Computed values

At the DFT-r2SCAN level, GaPd4Pt4 (I4/mmm) shows a bulk modulus K of 221 GPa.